sulvanite Cu3NbTe4 in P-43m, germanium dopant on a niobium site (GeNb), 1 out of 4
functional: r²SCAN+SOC
computed width of the largest electronic gap close to E_F: 0.385 eV
computed electronic gap between occupied and empty levels: 0.000 eV

(100) GeSiCSn surface in Pmm2, t_film = 16.2 Å
functional: LDA
average DOS within approximately ±0.2 eV of the Fermi level: 0.127 states/eV per atom

(010) TiSi2-type TiGe2 surface, t_film = 10.7 Å
functional: SevenNet-0 (machine-learned potential)
E_surf: 0.79 J m-2

CrIn2SbO8 in Cmmm
functional: PBEsol
max. atomic spin moment m_s: 0.947 μB